{"formula": "AuCu5Sn6", "sg": "R-3, No. 148", "case": "arsenic substitutional on tin, site fraction 1/12", "xc": "optB88-vdW", "remark": "doubtful: it includes the strain energy of another functional's geometry", "substitutional energy [eV]": 0.13}